Simulation summary

formula  system  functional  remark  C 1s BE (vs. E_vac of the adsorbate-free surface, one-point calibration to experiment) [eV]
amorphous SiO2 slab with 2.1 –OSiMe3/nm² and 2.1 OH/nm² on its surface  C atom (in C6H10; bonded to 2 H and 2 C; one of 2 alike) of reacted 3-hexyne (turned into C7H13 (with CH3 from the slab, on Si)), coverage 0.69 per nm²  r2SCAN ΔSCF on r2SCAN+rVV10 geometries  its lab check passed, but had no case like this; one small patch, and a learned potential made the glass; the surface is metastable, as it has a lower form; other products may be lower  289.56
amorphous Al2O3 with 7.2 OH per nm²  C atom (bonded to 3 H and N; one of 4 alike) of intact adsorbed W(NtBu)2(NMe2)2, coverage 0.45 per nm²  PBEsol ΔSCF on r2SCAN+rVV10 geometries  its lab check passed, but had no case like this; one small patch, and a learned potential made the glass; the surface is metastable, as it has a lower form; at best metastable, as a reacted form is lower  289.94